DFT results

HSE06 gives Re on Zr's site in HfZrO4 [P-1] (an ordered alloy, with the pure elements as reservoirs) (remark: a hybrid suits this metal reservoir poorly; not checked against measurements) a formation energy (charge -1, Fermi level at VBM) of 12.40 eV, a formation energy (charge -2, Fermi level at VBM) of 17.27 eV and a formation energy (charge -4, Fermi level at VBM) of 27.08 eV.
r²SCAN with HSE06 band edges gives an interstitial Ti atom (Ti<sub>i</sub>) in ordered Mg<sub>0.25</sub>Zn<sub>0.75</sub>Se [P-43m] (ordered alloy, under the most favorable growth conditions for the defect, Δμ_Ti = -0.95 eV relative to the elemental phase) (remark: a lower state may be missing; not checked against measurements) a formation energy (charge +2, Fermi level at VBM) of -0.78 eV, a formation energy (charge +1, Fermi level at VBM) of 0.79 eV and an energy of defect formation with the Fermi level at the gap centre of 1.86 eV.
r²SCAN with HSE06 band edges predicts that an interstitial Pd atom (Pd<sub>i</sub>) in ferroelectric lithium metatantalate (growth conditions chosen to minimise the dopant's formation energy, Pd chemical potential 0 eV referenced to the element) (remark: a lower state may be missing; the guest may have taken a host atom's site; not checked against measurements) has a formation energy (charge +3, Fermi level at VBM) of -5.41 eV, a formation energy (charge +2, Fermi level at VBM) of -2.96 eV, a formation energy (charge +1, Fermi level at VBM) of 0.47 eV, a formation energy (charge 0, Fermi level at VBM) of 4.08 eV and an energy of defect formation with the Fermi level at the gap centre of 2.47 eV.
r²SCAN with HSE06 band edges gives an interstitial Au atom (Au<sub>i</sub>) in wurtzite indium mononitride [P6<sub>3</sub>mc] (μ_Au − μ_Au(elemental) = -0.94 eV) (remark: an unsure finite-size correction; a lower state may be missing; not checked against measurements) a formation energy (charge +1, Fermi level at VBM) of 3.50 eV and an energy of defect formation with the Fermi level at the gap centre of 3.84 eV.
r²SCAN+rVV10 with HSE06 band edges gives Mo on Bi's site in BiSbTe3 [P2/m] (an ordered alloy, in the growth that favours it most, with chemical potentials relative to the elements of -0.48 eV for Mo and -0.34 eV for Bi) (remark: an unsure finite-size correction; the defect may not keep this charge in a larger cell; not checked against measurements) a formation energy (charge +2, Fermi level at VBM) of 1.23 eV and a formation energy (charge +1, Fermi level at VBM) of 1.14 eV.
r²SCAN with HSE06 band edges predicts that an interstitial Ru atom (Ru<sub>i</sub>) in zircon-type ZrSiO<sub>4</sub> (growth conditions chosen to minimise the dopant's formation energy, Ru chemical potential 0 eV referenced to the element) (remark: a lower state may be missing; an unsure finite-size correction; not checked against measurements) has a formation energy (charge +5, Fermi level at VBM) of -4.39 eV, a formation energy (charge +4, Fermi level at VBM) of -4.02 eV and a formation energy (charge +3, Fermi level at VBM) of -3.44 eV.
r²SCAN+rVV10 with HSE06 band edges predicts that Ir on Al's site in Al4Sb3As [P-43m] (an ordered alloy, in the growth that favours it most, with chemical potentials relative to the elements of -1.59 eV for Ir and -0.48 eV for Al) (remark: a lower state may be missing; not checked against measurements) has a formation energy (charge +1, Fermi level at VBM) of 2.93 eV, a formation energy (charge 0, Fermi level at VBM) of 3.45 eV and an energy of defect formation with the Fermi level at the gap centre of 3.45 eV.
r²SCAN with HSE06 band edges + a hydrogenic model with r²SCAN's band mass predicts that an interstitial K atom (K<sub>i</sub>) in anosovite-type tritantalum pentanitride (μ_K − μ_K(elemental) = -0.75 eV) (remark: a lower state may be missing; not checked against measurements) has a formation energy (charge 0, Fermi level at VBM) of 2.01 eV.
r²SCAN with HSE06 band edges predicts that an interstitial W atom (W<sub>i</sub>) in rhombohedral barium metatitanate (growth conditions chosen to minimise the dopant's formation energy, W chemical potential 0 eV referenced to the element) (remark: a lower state may be missing; the guest may have taken a host atom's site; not checked against measurements) has a formation energy (charge +3, Fermi level at VBM) of -2.73 eV and a formation energy (charge +2, Fermi level at VBM) of 0.80 eV.
r²SCAN with HSE06 band edges predicts that As-site P (P<sub>As</sub>) in ordered AlSb<sub>0.125</sub>As<sub>0.875</sub> [F-43m] (ordered alloy, Wyckoff 24g, coordinated by 4 Al at an average distance of 2.47 Å, most favourable growth limit, chemical potentials relative to the elemental phases of -0.95 eV (P) and -0.71 eV (As)) (remark: not checked against measurements) has a formation energy (charge 0, Fermi level at VBM) of 0.08 eV and an energy of defect formation with the Fermi level at the gap centre of 0.08 eV.
r²SCAN+rVV10 with HSE06 band edges gives Pb on Mo's site in 2H-MoTe2 [P63/mmc] (in the growth that favours it most, with chemical potentials relative to the elements of -0.97 eV for Pb and -0.92 eV for Mo) (remark: not checked against measurements) a formation energy (charge +1, Fermi level at VBM) of 3.50 eV, a formation energy (charge 0, Fermi level at VBM) of 3.84 eV, a formation energy (charge -1, Fermi level at VBM) of 4.61 eV, a formation energy (charge -2, Fermi level at VBM) of 5.68 eV and an energy of defect formation with the Fermi level at the gap centre of 3.84 eV.
HSE06 gives O-site Si (Si<sub>O</sub>) in rhombohedral lanthanum aluminium oxide [R-3c] (μ<sub>i</sub> = μ<sub>i</sub>(pure element) for every species) (remark: an unsure finite-size correction; not checked against measurements) a formation energy (charge +6, Fermi level at VBM) of -6.91 eV.
r²SCAN with HSE06 band edges predicts that Al-site Cd (Cd<sub>Al</sub>) in ordered In<sub>0.25</sub>Al<sub>0.75</sub>P [P-43m] (alloy with ordered site occupancies, growth conditions best suited to forming the defect, μ_Cd − μ_Cd(elemental) = -0.07 eV, μ_Al − μ_Al(elemental) = -1.23 eV) (remark: not checked against measurements) has a formation energy (charge 0, Fermi level at VBM) of 1.19 eV, a formation energy (charge -1, Fermi level at VBM) of 1.59 eV and an energy of defect formation with the Fermi level at the gap centre of 0.39 eV.
r²SCAN with HSE06 band edges predicts that Si-site Zr (Zr<sub>Si</sub>) in zircon-type hafnium(IV) silicate (best-case growth conditions for incorporation, μ_Zr = -1.96 eV and μ_Si = -0.01 eV with the elemental standard states as zero) (remark: not converged with the cell's size; not checked against measurements) has a formation energy (charge 0, Fermi level at VBM) of 3.12 eV, a formation energy (charge -1, Fermi level at VBM) of 9.72 eV, a formation energy (charge -2, Fermi level at VBM) of 16.12 eV, a formation energy (charge -3, Fermi level at VBM) of 23.07 eV and an energy of defect formation with the Fermi level at the gap centre of 3.12 eV.
r²SCAN with HSE06 band edges + a polaron self-interaction correction predicts that Mg-site Cu (Cu<sub>Mg</sub>) in ordered Mg<sub>0.125</sub>Zn<sub>0.875</sub>Se [F-43m] (alloy with ordered site occupancies, growth conditions best suited to forming the defect, μ_Cu − μ_Cu(elemental) = -0.15 eV, μ_Mg − μ_Mg(elemental) = -2.69 eV) (remark: not checked against measurements) has a formation energy (charge 0, Fermi level at VBM) of 0.15 eV and an energy of defect formation with the Fermi level at the gap centre of 0.15 eV.
r²SCAN+rVV10 with HSE06 band edges gives S-site P (P<sub>S</sub>) in stibnite (diantimony trisulfide) (at the 4c position, 3 × Sb at ⟨d⟩ = 2.72 Å, under the growth limit most favourable to the dopant (Δμ_P = 0 eV, Δμ_S = -0.53 eV, zero = pure element)) (remark: not checked against measurements) a formation energy (charge +4, Fermi level at VBM) of -1.60 eV, a formation energy (charge +3, Fermi level at VBM) of -0.79 eV, a formation energy (charge +2, Fermi level at VBM) of 0.49 eV, a formation energy (charge +1, Fermi level at VBM) of 0.51 eV, a formation energy (charge 0, Fermi level at VBM) of 1.54 eV and a formation energy (charge -1, Fermi level at VBM) of 1.60 eV.
r²SCAN+rVV10 with HSE06 band edges gives substitutional cerium on the bismuth site in rhombohedral Bi2Se3 (μ_Ce = 0 eV and μ_Bi = 0 eV, referenced to the elements) (remark: not checked against measurements) a formation energy (charge +1, Fermi level at VBM) of -4.23 eV.
r²SCAN with HSE06 band edges + a polaron self-interaction correction predicts that Al-site Cu (Cu<sub>Al</sub>) in ordered In<sub>0.25</sub>Al<sub>0.75</sub>As [P-43m] (alloy with ordered site occupancies, growth conditions best suited to forming the defect, μ_Cu − μ_Cu(elemental) = 0 eV, μ_Al − μ_Al(elemental) = -1.24 eV) (remark: not checked against measurements) has a formation energy (charge -1, Fermi level at VBM) of 1.94 eV and an energy of defect formation with the Fermi level at the gap centre of 0.87 eV.
r²SCAN with HSE06 band edges gives Gd on Hf's site in HfO2 [P42/nmc] (in the growth that favours it most, with chemical potentials relative to the elements of -8.06 eV for Gd and -9.07 eV for Hf) (remark: the guest's 4f shell is frozen; not checked against measurements) a formation energy (charge +1, Fermi level at VBM) of 0.20 eV.